Computed values

NbV4Ge in Cmmm by DFT-r2SCAN -> average distance between Nb and its 8 nearest neighbours 2.653 Å